r2SCAN+rVV10 run on amorphous SiO2 with 4.1 OH groups per square nanometer, reaction O-H* + (O)2AlMe* → (O)3Al* + CH4 (later ligand exchange; following O-H* + AlMe3 → O-AlMe2* + CH4 and then O-H* + O-AlMe2* → (O)2AlMe* + CH4; the grafted Al is bonded to two O and one OH of the surface), 1.45 nm² slab cell (remark: one patch of a glass that a learned potential made) finished: Bader atomic charge Q(O) of the reacting atom in the transition-state structure = -1.56 e, Bader atomic charge Q(H) of the reacting atom in the transition-state structure = 0.49 e, Bader atomic charge Q(Al) of the reacting atom in the transition-state structure = 2.57 e, Bader atomic charge Q(C) of the reacting atom in the transition-state structure = -0.67 e